DFT results

crystal  functional  remark  result
Ru2Si on ZnTe(110)  r²SCAN with HSE06 band edges  this method failed a lab check: a barrier's change between two contacts on one III–V crystal; this method failed a lab check: a barrier's change between two nitrides or other such compounds on Si or Ge  n-type SBH 1.13 eV; p-type SBH 0.832 eV
P63/mmc InGaO3(0001) on Fd-3m Ge(111), fit 2  r²SCAN+rVV10 with HSE06 band edges  -  valence band step from Ge to InGaO3 -3.39 eV; conduction band step from Ge to InGaO3 -0.765 eV
Fm-3m Al(100) on Pnma CaSc2O4(100)  r²SCAN+rVV10  this method failed a lab check: work of separation  W_sep 0.900 J m⁻²
Ag(111)/LiTaO3(10−10) interface  r²SCAN+rVV10 with HSE06 band edges  -  n-type SBH 1.64 eV
Ir(110)/SrSn(111)  r²SCAN+rVV10  -  W_sep 3.32 J m⁻²; closest atomic contact across the interface 2.60 Å; contact potential difference 1.60 eV
MoP(10-11)/LuNiSb(110) stack  r²SCAN+rVV10 with HSE06 band edges  this method failed a lab check: a barrier's change between two metals on one substrate  n-type SBH 0.224 eV; p-type SBH 0.120 eV
SrF2(110) with a ScAlN2(110) [wurtzite (10-10)] overlayer, coincidence cell 2  r²SCAN+rVV10 with HSE06 band edges  -  valence band step from SrF2 to ScAlN2 5.01 eV; conduction band step from SrF2 to ScAlN2 0.153 eV
I41md NbP(001) on I41/a CaMoO4(001)  r²SCAN+rVV10  -  closest atomic contact across the interface 2.00 Å; interface dipole Δ 0.220 eV